S5 Se2 Sn4 Te1 (Cm, no. 8), +0.75% biaxial strain in the (001) plane / r²SCAN / E_strained − E_unstrained 0.800 meV/atom / mean biaxial stress (tension positive) 0.712 GPa
ScGaAl2As4 (I4/mmm) / r²SCAN / mean atomic volume 19.2 Å3/atom
O8 Ti2 W1 Zr1 (Pmmm, no. 47) / PBE / mean atomic volume 11.6 Å3/atom
Se4 W1 Zr1 (P-6m2, no. 187) / LDA / calculated band-gap energy 0.00 eV
Co6 Ti1 W1 (P4/mmm, no. 123), +1.5% biaxial strain in the (001) plane / PBE / density of states N(E) averaged over approximately EF ± 0.2 eV 1.009 states/eV per atom / E_strained − E_unstrained 5.867 meV/atom / mean biaxial stress (tension positive) 5.406 GPa
In1 Ni1 O3 (P4mm, no. 99) / PBE (remark: not the ground state) / ρ_calc 6.241 g/cm³ / ⟨dNN⟩ 1.952 Å / a-axis lattice constant 3.614 Å / c-axis length 4.514 Å / mean bond length between the In site and its 4 nearest neighbours 2.247 Å
Ga1 In2 P2 Sb1 (P3m1, no. 156), +4.5% shear strain between [0001] and [11-20] / PBE / calculated band-gap energy 0.00 eV
S3 Te1 W2, 2D form / RPBE (remark: doubtful) / E_vac − E_VBM 4.73 eV